With LDA, we obtain for hexagonal IrZnGa [P-62m, #189] a calculated bandgap energy of 0.0 eV.
Calculations on MgCdSn2P2As2 [P1] (-1.5% uniaxial strain along [100]) with HSE yield a longest Cd–X distance (X = first-shell neighbor) of 2.666 Å and a mean transverse strain ε<sub>trans</sub> of 0.544 %.